Calculated properties

crystal & space group & functional & remark & B/G & longitudinal sound velocity vL [km s⁻¹] & transverse wave speed cT [km s⁻¹] & average speed of sound [km s⁻¹] & ΘD [K] & minimum lattice contribution to the thermal conductivity [W/m·K] \\
\hline
HgC4N2H4Br2 & C2/m, no. 12 & r2SCAN+rVV10 & - & 2.80 & 2.62 & 1.29 & 1.45 & 179 & 0.50 \\
Sr2AgGa3Al4 & P-4m2, no. 115 & r2SCAN & metallic, and in good metals electrons carry most of the heat & 1.65 & 4.88 & 2.82 & 3.13 & 337 & 0.76 \\
CoMo2S4 & C2/c, no. 15 & r2SCAN & - & 1.63 & 5.79 & 3.36 & 3.73 & 440 & 1.1 \\
Sr2CuO2F & R-3m & r2SCAN & - & 3.57 & 4.33 & 1.96 & 2.20 & 249 & 0.66 \\
MnPd3Au2 & Cmmm, no. 65 & r2SCAN & - & 3.41 & 4.04 & 1.86 & 2.09 & 248 & 0.69 \\
Y4Pt3Au & Pmm2, no. 25 & r2SCAN & metallic, and in good metals electrons carry most of the heat & 3.25 & 3.75 & 1.75 & 1.97 & 208 & 0.51 \\
La2Ir3Al9 & Cmcm, no. 63 & r2SCAN & metallic, and in good metals electrons carry most of the heat & 1.59 & 5.66 & 3.31 & 3.67 & 422 & 1.0 \\
NaAlW2O8 & C2/c & r2SCAN & - & 1.89 & 3.73 & 2.08 & 2.31 & 286 & 0.76 \\